Simulation summary

| crystal | space group | case | theory | remark | result |
|---|---|---|---|---|---|
| a-InGaZnO4 | - | reaction Ga-O + NH3 → Ga-NH2 + H-O of one molecule with one Ga-O bond, at one 1.91 Å bond of the attacked GaO5 unit, selected for low transition-state energy, the leaving O bound to 2 Ga and 1 In at 104° and 105° from the bond | PBE0-D3(BJ) on r2SCAN+rVV10 geometries | the same calculation in r2SCAN+rVV10 missed its lab check on reaction energies; a learned potential made the glass; other bonds change too; the search is unsure in glasses with a metal | reaction energy (from the free gas and the empty glass, negative if favourable) 0.22 eV |
| tetragonal molybdenum monoboride | - | - | r2SCAN meta-GGA | not checked against measurements | electron-phonon coupling constant λ 0.403; transport electron-phonon coupling constant λ_tr (along a) 0.434; transport electron-phonon coupling constant λ_tr (along c) 0.390; logarithmic average phonon energy ω_log 32.0 meV |
| planar-constrained hexagonal h-AlN with 4.17% of the cations replaced by Sr and 4.17% by Si | - | fully relaxed, single Al44Sr2Si2N48 SQS | DFT (PBEsol) | not checked against measurements | lattice constant a 3.332 Å; lattice constant c 4.206 Å |
| the aqueous cleavage of the Si-P bond of Si(OH)3-PH2 (a cluster model of phosphorus-doped silicon) by HF2⁻ | - | 3 further explicit waters, etchant at 1 mol/L, associative path | PBE0-D3(BJ)/SMD//B3LYP-D4 | this method missed its lab check | Gibbs energy barrier at 25 °C (largest rise from the reactants or any minimum reached first) 52.6 kJ/mol; log10 of the Eyring rate per bond in s⁻¹ (25 °C, 1 mol/L of etchant) 3.6 |
| ordered In0.25Al0.75As | P-43m, #215 | tin dopant on an indium site (SnIn), atomically ordered alloy | r2SCAN with HSE06 band edges | this method missed its lab check | highest stable charge 1 e; lowest stable charge 0.00 e |
| a free-standing (010) film of 6 cation layers cut from polar orthorhombic (Pca21) Hf0.5Zr0.5O2 | - | polar axis c, Hf and Zr in alternate planes, with 1 × (O added as a peroxide) on each face per 27 Å² cell | PBEsol on r2SCAN+rVV10 geometries | not checked against measurements; the bare film is only metastable | energy change from the bare film (per O added as a peroxide, taking up O2, negative if favorable) 0.094 eV |
| gaseous MoCl4(thf)2⁻ | - | quartet, anion of: tetrachlorobis(tetrahydrofuran)molybdenum | ωB97X-D3(BJ) | - | Hirshfeld charge on the Mo atom 0.43 e; Hirshfeld charge on each Cl atom -0.40 e; Hirshfeld charge on each tetrahydrofuran ligand 0.09 e; Hirshfeld spin population on the Mo atom 2.49; Hirshfeld spin population on each Cl atom 0.09; Hirshfeld spin population on each tetrahydrofuran ligand 0.07 |
| monoclinic ZrO2 | P21/c | Cl on O's site next to Sr on Zr's site, charge -2, spin 1/2, on the O site with 3 Zr at a mean 2.09 Å, about C1 symmetry, nucleus: O with 4 Zr at 2.14 to 2.30 Å, 3.75 Å from the atom with the most spin | DD-PBE0 on HSE06 geometries | - | isotropic ¹⁷O hyperfine coupling a -0.73 MHz; axial ¹⁷O hyperfine coupling b (A∥ = a + 2b) -2.26 MHz; quadrupole coupling eQVzz/h of ¹⁷O -0.45 MHz; net spin on the atom (in its Voronoi cell) 0.022 electrons |